First-principles data

At the r²SCAN level, MgRhCu2 (space group I-4m2) shows a resistivity times mean free path along worst axis of 11.5 ×10⁻¹⁶ Ω m².
According to r²SCAN, NiIr3 (space group No. 12) has a resistivity times mean free path along worst axis of 12.8 ×10⁻¹⁶ Ω m² and a spin polarisation of current of -3 %.
According to r²SCAN, V4CH3 (space group R-3m) has a resistivity times mean free path along worst axis of 17.6 ×10⁻¹⁶ Ω m² and a spin polarisation of current of -13 %.
At the r²SCAN level, Ca3Ag4Sn2 (space group No. 12) shows a resistivity times mean free path along worst axis of 28.0 ×10⁻¹⁶ Ω m².